We ran r²SCAN on Sr3AlO in No. 221 (constrained to the Sr3InO lattice) (remark: without LO-TO splitting) and found that its highest zone-center phonon is 229 cm⁻¹.
We ran OFR2 on Ba2Cd2Au4LiZn in No. 21 (remark: doubtful: it includes the strain energy of another functional's geometry) and found that its formation energy is -0.53 eV per atom.